Simulation summary

HSEsol predicts that Al7Ga8Ag15LaLiSe32 [P1, no. 1] has a magnetic moment of 0.00 μB/atom.
r2SCAN gives Th2Au2In [P4/mbm] a magnetic moment of 0.00 μB/atom.
HSE06+D3 gives Al2GaInSb4 [I-42m, no. 121] a magnetic moment of 0.00 μB/atom.
r2SCAN gives HfGa7In9Cu18EuO36 [P3m1, no. 156] (remark: the magnetic order is undecided) a magnetic moment of 0.09 μB/atom.
HSE06 predicts that MgAc2GeO6 [Cmc21, no. 36] has a magnetic moment of 0.00 μB/atom.
r2SCAN+U gives NiCu7O8 [P4/mmm, no. 123] a magnetic moment of 0.00 μB/atom.
r2SCAN gives CsSiAsTe [C2/c, no. 15] a magnetic moment of 0.00 μB/atom.
r2SCAN gives Co35NbY12B24 [Cmmm, no. 65] (remark: the magnetic order is undecided) a magnetic moment of 0.01 μB/atom.
r2SCAN+rVV10 gives GeTe [Pnma] a magnetic moment of 0.00 μB/atom.
r2SCAN+rVV10 gives Cd2GeTe4 [I-4, no. 82] a magnetic moment of 0.00 μB/atom.
r2SCAN gives TiB31CN31 [R3m] a magnetic moment of 0.00 μB/atom.
r2SCAN gives Sc4YBaTe8 [P2/m, no. 10] a magnetic moment of 0.00 μB/atom.
r2SCAN gives Ti4Ge2N3 [P-3m1, no. 164] a magnetic moment of 0.00 μB/atom.
r2SCAN predicts that LaTh3Ru4 [P21/m] has a magnetic moment of 0.00 μB/atom.
r2SCAN predicts that Eu3Pt2 [R-3] has a magnetic moment of 4.26 μB/atom.
HSE06 predicts that ZrCaLi2F8 [I-4m2, no. 119] has a magnetic moment of 0.00 μB/atom.
r2SCAN+rVV10 predicts that Ho3Er2Se6 [C2/m] (remark: 4f moments left out) has a magnetic moment of 0.00 μB/atom.
r2SCAN gives W2UK2O10 [Pnma, no. 62] a magnetic moment of 0.00 μB/atom.
HSE06+D3 gives silicon monoselenide (SiSe) [P21/c, no. 14] a magnetic moment of 0.00 μB/atom.
HSE06+D3 gives CdAgSCl [P-4m2, no. 115] a magnetic moment of 0.00 μB/atom.
r2SCAN predicts that Ga16Ge15As8Te8 [P3m1, no. 156] has a magnetic moment of 0.00 μB/atom.
HSEsol gives In2Zn12Mg12Te13Se13 [R3, no. 146] a magnetic moment of 0.00 μB/atom.
r2SCAN predicts that Sn2ZnCo3 [P-6m2, no. 187] has a magnetic moment of 0.00 μB/atom.
r2SCAN gives InY3O6 [R-3, no. 148] a magnetic moment of 0.00 μB/atom.
r2SCAN predicts that Pd25Cu6TlS14 [Cm, no. 8] has a magnetic moment of 0.00 μB/atom.
r2SCAN predicts that Na2ThP2 [P-3m1] has a magnetic moment of 0.00 μB/atom.
r2SCAN gives SnTi16Sr15O48 [I4mm, no. 107] a magnetic moment of 0.00 μB/atom.
r2SCAN predicts that Mn2SbAs [P-6m2] has a magnetic moment of 1.87 μB/atom.
r2SCAN+rVV10 predicts that Pb2Nb4C3 [P-3m1, no. 164] has a magnetic moment of 0.00 μB/atom.
r2SCAN predicts that Al8Sr2C7 [R-3m, no. 166] has a magnetic moment of 0.00 μB/atom.
r2SCAN+rVV10 gives Sc5SeS5 [C2/m, no. 12] a magnetic moment of 0.00 μB/atom.
r2SCAN predicts that VBa3O5 [P4/mmm, no. 123] has a magnetic moment of 0.00 μB/atom.